Calculated properties

## monoclinic FeOBr (P2/c, monoclinic), neutral Br interstitial (Br_i), 24-atom simulation cell
SOGGA11 results
remark: doubtful: the cell, or its vacuum, may be too small for this result
computed gap between filled and empty levels: 0.000 eV

## Co3Si7 (Im-3m), Ge substituting for Si (4-fold site), 3.57% Ge
DFT (LDA) results
computed gap between filled and empty levels: 0.133 eV